First-principles data

dried amorphous SiO2, with strained, exposed Si and 1.4 free OH per nm², reaction aniline → NHPh* + H* (by N-H scission, opening one of the surface's Si-O bonds), 1.45 nm² cell by r2SCAN+rVV10 (remark: one patch of a glass that a learned potential made; the slab has a lower form) => d$_{TS}$(H–O) of the bond formed in the reaction 1.49 Å, d$_{TS}$(N–Si) of the bond formed in the reaction 1.84 Å, d$_{TS}$(N–H) of the bond cleaved in the reaction 1.10 Å, d$_{TS}$(O–Si) of the bond cleaved in the reaction 2.35 Å, lower bound on the saddle-point imaginary frequency 225 1/cm, zero-point energy correction to the transition-state energy relative to the separated reactants 0.02 eV
hydroxylated α-Al2O3(0001), with 15.3 bridging OH per nm², reaction O-H* + AlMe2(OiPr) → O-AlMe2* + iPrOH (first ligand exchange), 1.37 nm² cell by r2SCAN+rVV10 => TS bond length of the new H-O bond 2.08 Å, TS bond length of the new Al-O bond 1.83 Å, TS bond length of the scissile O-H bond 0.97 Å, TS bond length of the scissile Al-O bond 1.78 Å, saddle-point imaginary-mode frequency (lower bound) 683 1/cm
amorphous WO$_3$ with an OH density of 4.1 nm⁻², as a model of native W oxide, reaction OH* + Hacac → acac* + H2O (Hacac = acetylacetone (enol)), 1.46 nm² periodic slab model by r2SCAN+rVV10 (remark: one patch of a glass that a learned potential made) => d$_{TS}$(H–O) of the bond formed in the reaction 1.25 Å, d$_{TS}$(W–O) of the bond formed in the reaction 2.17 Å, d$_{TS}$(O–H) of the bond cleaved in the reaction 1.14 Å, lower bound on the saddle-point imaginary frequency 101 1/cm
a-HfO$_2$ with a surface OH coverage of 6.7 per nm², reaction OH* + MeSH → SMe* + H2O (MeSH = methanethiol), 1.19 nm² periodic slab model by r2SCAN+rVV10 (remark: an unconfirmed saddle; one patch of a glass that a learned potential made; the saddle may be that of another motion) => d$_{TS}$(H–O) of the bond formed in the reaction 1.10 Å, d$_{TS}$(Hf–S) of the bond formed in the reaction 2.72 Å, d$_{TS}$(S–H) of the bond cleaved in the reaction 1.81 Å, lower bound on the saddle-point imaginary frequency 73 1/cm